DFT results

| Crystal | Symmetry | Method | Bulk modulus B [GPa] |
|---|---|---|---|
| YZr4N4 | C2/m | DFT-r2SCAN | 199 |
| intermetallic Gd3Os | Pnma, #62 | DFT-r2SCAN | 62 |
| Zr2MoIn | P4/mmm | DFT-r2SCAN | 123 |
| MgCoSi2 (magnesium cobalt silicide) | Cmcm, #63 | DFT-r2SCAN | 117 |
| CuGa3As2Se2 | P-4m2, #115 | DFT-r2SCAN | 71 |
| TiTaSi | Fmmm | DFT-r2SCAN | 189 |
| chalcopyrite MgSiAs2 | I-42d | r2SCAN+rVV10 | 67 |
| BaGeS3 | P21/c | r2SCAN+rVV10 | 31 |